Calculated properties

Gd2CoC4 (Ibam) was studied in PBE+U, where its theoretical k-mesh bandgap (can be wider than the actual bandgap, values under 0.1 eV given as 0) equals 0.00 eV.

Within r2SCAN meta-GGA, CsRb2Fe3F9 (cesium rubidium iron fluoride) (P63/mmc, hexagonal) is found to have a theoretical k-mesh bandgap (can be wider than the actual bandgap, values under 0.1 eV given as 0) of 0.00 eV.

Within PBE+U, V4In2O9 (vanadium indium oxide) (C2/m, monoclinic) is found to have a theoretical k-mesh bandgap (can be wider than the actual bandgap, values under 0.1 eV given as 0) of 0.34 eV.

Within PBE+U, Sr4Mn6O18I (I23, cubic) is found to have a theoretical k-mesh bandgap (can be wider than the actual bandgap, values under 0.1 eV given as 0) of 0.00 eV.

the V-Mo-Co compound V2Mo4Co7 (R-3m, rhombohedral) was studied in DFT (PBE), where its theoretical k-mesh bandgap (can be wider than the actual bandgap, values under 0.1 eV given as 0) equals 0.00 eV.

Within DFT (PBE), the Mg-Tm-Ni compound MgTm4Ni (F-43m, cubic) (remark: 4f levels left out) is found to have a theoretical k-mesh bandgap (can be wider than the actual bandgap, values under 0.1 eV given as 0) of 0.00 eV.

Within r2SCAN meta-GGA, NaAg2VF6 (P21/c) is found to have a theoretical k-mesh bandgap (can be wider than the actual bandgap, values under 0.1 eV given as 0) of 1.00 eV.

Within PBE+U, Eu2IrPd3Si4 (C222) is found to have a theoretical k-mesh bandgap (can be wider than the actual bandgap, values under 0.1 eV given as 0) of 0.00 eV.

LiFeOF2 (C2/c, monoclinic) was studied in PBE+U, where its theoretical k-mesh bandgap (can be wider than the actual bandgap, values under 0.1 eV given as 0) equals 2.72 eV.

Within DFT (PBE), V3MnFeGe3 (vanadium manganese iron germanide) (P-31m, trigonal) is found to have a theoretical k-mesh bandgap (can be wider than the actual bandgap, values under 0.1 eV given as 0) of 0.00 eV.

Fe7Zn5C3 (iron zinc carbide) (Pmma, orthorhombic) was studied in DFT (PBE), where its theoretical k-mesh bandgap (can be wider than the actual bandgap, values under 0.1 eV given as 0) equals 0.00 eV.

GdFe4Si2 (gadolinium iron silicide) (P42/mnm, tetragonal) was studied in PBE+U, where its theoretical k-mesh bandgap (can be wider than the actual bandgap, values under 0.1 eV given as 0) equals 0.00 eV.

Within DFT (PBE), the Cr-Au-Cu compound Cr3Au4Cu6 (P63/mmc, hexagonal) is found to have a theoretical k-mesh bandgap (can be wider than the actual bandgap, values under 0.1 eV given as 0) of 0.00 eV.

Within r2SCAN meta-GGA, KNb2VO7 (potassium niobium vanadium oxide) (Pmc21, orthorhombic) is found to have a theoretical k-mesh bandgap (can be wider than the actual bandgap, values under 0.1 eV given as 0) of 1.21 eV.

Cr2NiCAs (Amm2, orthorhombic) was studied in DFT (PBE), where its theoretical k-mesh bandgap (can be wider than the actual bandgap, values under 0.1 eV given as 0) equals 0.00 eV.

Within PBE+U, CsInMn2F10 (cesium indium manganese fluoride) (Pmma, orthorhombic) is found to have a theoretical k-mesh bandgap (can be wider than the actual bandgap, values under 0.1 eV given as 0) of 0.00 eV.

Eu2Sc2Pt7Si2 (europium scandium platinum silicide) (Pbam, orthorhombic) was studied in PBE+U, where its theoretical k-mesh bandgap (can be wider than the actual bandgap, values under 0.1 eV given as 0) equals 0.00 eV.

Within PBE+U, CaHoMn2O6 (calcium holmium manganese oxide) (Pmn21, orthorhombic) (remark: 4f levels left out) is found to have a theoretical k-mesh bandgap (can be wider than the actual bandgap, values under 0.1 eV given as 0) of 0.00 eV.

Within PBE+U, Sr3CdMn4O8 (strontium cadmium manganese oxide) (Pmmm, orthorhombic) is found to have a theoretical k-mesh bandgap (can be wider than the actual bandgap, values under 0.1 eV given as 0) of 0.00 eV.

Within PBE+U, Gd2Cu9Fe3Sb7 (gadolinium copper iron antimonide) (P-6, hexagonal) is found to have a theoretical k-mesh bandgap (can be wider than the actual bandgap, values under 0.1 eV given as 0) of 0.00 eV.

Within r2SCAN meta-GGA, CdCoTa2O7 (cadmium cobalt tantalum oxide) (Ima2, orthorhombic) is found to have a theoretical k-mesh bandgap (can be wider than the actual bandgap, values under 0.1 eV given as 0) of 1.71 eV.

KCdMnF6 (Imma) was studied in PBE+U, where its theoretical k-mesh bandgap (can be wider than the actual bandgap, values under 0.1 eV given as 0) equals 2.61 eV.

Gd11Ni4Ag9 (Cmmm) was studied in PBE+U, where its theoretical k-mesh bandgap (can be wider than the actual bandgap, values under 0.1 eV given as 0) equals 0.00 eV.

SmCo9Si4 (samarium cobalt silicide) (I4/mcm, tetragonal) was studied in DFT (PBE) (remark: 4f levels left out), where its theoretical k-mesh bandgap (can be wider than the actual bandgap, values under 0.1 eV given as 0) equals 0.00 eV.

CsPdCrF6 (cesium palladium chromium fluoride) (Imma, orthorhombic) was studied in PBE+U, where its theoretical k-mesh bandgap (can be wider than the actual bandgap, values under 0.1 eV given as 0) equals 0.54 eV.

Within DFT (PBE), the Lu-Fe-Ga-Al compound LuFe2Ga2Al (P6/mmm, hexagonal) is found to have a theoretical k-mesh bandgap (can be wider than the actual bandgap, values under 0.1 eV given as 0) of 0.00 eV.

Within PBE+U, Mo4Cr2InO17 (molybdenum chromium indium oxide) (P-3m1, trigonal) is found to have a theoretical k-mesh bandgap (can be wider than the actual bandgap, values under 0.1 eV given as 0) of 0.19 eV.

Fe2SeO6 (P321, trigonal) was studied in r2SCAN meta-GGA, where its theoretical k-mesh bandgap (can be wider than the actual bandgap, values under 0.1 eV given as 0) equals 0.98 eV.

Within PBE+U, Mn4FeGaO7 (P63/mmc) is found to have a theoretical k-mesh bandgap (can be wider than the actual bandgap, values under 0.1 eV given as 0) of 0.00 eV.

Within DFT (PBE), PrFe6Si6 (P6/mmm) (remark: 4f levels left out) is found to have a theoretical k-mesh bandgap (can be wider than the actual bandgap, values under 0.1 eV given as 0) of 0.00 eV.

Within PBE+U, Gd5Sn2Ge2 (gadolinium tin germanide) (Cmce, orthorhombic) is found to have a theoretical k-mesh bandgap (can be wider than the actual bandgap, values under 0.1 eV given as 0) of 0.00 eV.

maricite-type MgAgVO4 was studied in PBE+U, where its theoretical k-mesh bandgap (can be wider than the actual bandgap, values under 0.1 eV given as 0) equals 2.19 eV.